Simulation summary

We ran RPBE ΔSCF on r2SCAN+rVV10 geometries on a surface Cu atom (bonded to 9 Cu, and to 2 F of the adsorbate; 0.1 Å above the adsorbate-free surface's top heavy atom) beside reacted BrF3 (split into Br (on Cu) and 3 × F (on Cu)) on clean Cu(111) surface (coverage 1.14 per nm²) (remark: its lab check passed, but had no case like this; other products may be lower) and found that its Cu 2p3/2 core-level binding energy (CLBE, Fermi-level reference, aligned to one measured peak) is 932.18 eV and its ΔBE(Cu 2p3/2) vs. the substrate peak is -0.63 eV.